{"formula": "α-cristobalite SiO2(101) with 4.9 single silanols per nm²", "case": "band of the Ta-O stretch of OH bonded to Hf and Ta (one mode per cell) at the reacting site after the step Ta-O-H* + HfCl4 → Ta-O-HfCl3* + HCl (earlier: TaCl5 binds at O-H and loses Cl as HCl, then H2O replaces the grafted group's Cl with OH, releasing HCl (four times)), 1.6 nm² cell", "xc": "DFT (PBEsol)", "remark": "the product may have lower forms", "average length of the stretching bonds [Å]": 2.084}